DFT results

SrZn<sub>2</sub>Cl<sub>4</sub>F<sub>2</sub> (C2/m) by AM05 (remark: doubtful: it includes the strain energy of another functional's geometry) => formation energy -2.0 eV per atom
Zr<sub>2</sub>MnFeRu<sub>4</sub> (I4/mmm) by GGA-PBEsol => formation energy -0.2 eV per atom
Ag<sub>2</sub>Ga<sub>3</sub> (P-3m1) by HSE => formation energy 0.1 eV per atom
LuSc<sub>3</sub>In<sub>2</sub>N<sub>6</sub> (P3m1) by HSE => formation energy -1.3 eV per atom
Ga3AlP3Sb (R3m) by HSE => formation energy -0.4 eV per atom
Ti<sub>4</sub>RuAlN<sub>2</sub> (P-6m2) by GGA-PBEsol => formation energy -1.2 eV per atom
K2NaLiZn2Se4 (C222) by optB88-vdW => formation energy -1.1 eV per atom
Cl1 K2 O1 Rb1 (P4/mbm, no. 127) by PBEsol+D3(BJ) => formation energy -1.7 eV per atom
MgYNO (Pmc2<sub>1</sub>) by GGA-PBEsol => formation energy -2.2 eV per atom
Rh<sub>3</sub>In (P6<sub>3</sub>/mmc) by mBEEF => formation energy -0.2 eV per atom
RhSc<sub>3</sub>S<sub>6</sub> (R-3) by vdW-DF2 => formation energy -1.7 eV per atom
Na2BeGeSe4 (I-4) by GGA-PBEsol => formation energy -0.7 eV per atom
Ba<sub>3</sub>P<sub>2</sub>O<sub>2</sub>S<sub>6</sub> (P-3m1) by r²SCAN => formation energy -1.9 eV per atom
PdSi (Cmcm) by PET-MAD-S 1.6 (machine-learned potential) => formation energy -0.3 eV per atom; vs experimental value: PdSi (Pnma): formation enthalpy -54 kJ/mol
KSrMg<sub>4</sub> (F-43m) by MS0 => formation energy 0.1 eV per atom
Zr<sub>4</sub>LiCu (Cmmm) by SCAN+rVV10 (remark: doubtful: it includes the strain energy of another functional's geometry) => formation energy 0.0 eV per atom
CdSnZn<sub>2</sub>Te<sub>4</sub> (C2/m) by r²SCAN+SOC (remark: doubtful: it includes the strain energy of another functional's geometry) => formation energy -0.3 eV per atom
Au<sub>4</sub>Sn<sub>2</sub>Se<sub>3</sub>STe<sub>2</sub> (P1) by GGA-PBEsol => formation energy -0.1 eV per atom
LiCuInAlS<sub>4</sub> (I-4) by r²SCAN+SOC => formation energy -1.1 eV per atom
Mn<sub>3</sub>FeAu<sub>2</sub>C<sub>2</sub> (Pm) by rev-vdW-DF2 (remark: doubtful: it includes the strain energy of another functional's geometry) => formation energy 0.0 eV per atom
ZnAl<sub>2</sub>GeO<sub>6</sub> (P-3m1) by r²SCAN+D3(BJ)-ATM => formation energy -2.4 eV per atom
BaCaPF (P4/nmm) by r²SCAN+SOC => formation energy -2.3 eV per atom
TaAuAl (P6<sub>3</sub>/mmc) by HSE => formation energy -0.2 eV per atom
B2Cl3I3 (Pm) by rVV10 => formation energy -0.7 eV per atom